Calculated properties

At the r2SCAN with half a core hole level, an O atom (neighbours Ga at 1.83 Å (which has 4 O), Ga at 1.87 Å (4 O), In at 2.17 Å (6 O)) in amorphous InGaZnO4 (defect-free, quenched sample 7, 1 eV broadening, energy scale calibrated to ZnO's measured peak) (remark: such values missed their lab check; a learned potential made the glass) shows an onset energy of the oxygen K-edge NEXAFS spectrum at the 0.25 Mb level of 532.29 eV, a centre of gravity of the oxygen K-edge X-ray absorption spectrum over 528–548 eV of 539.24 eV and an E$_{peak}$ of the O K-edge absorption (single peak) of 537.8 eV.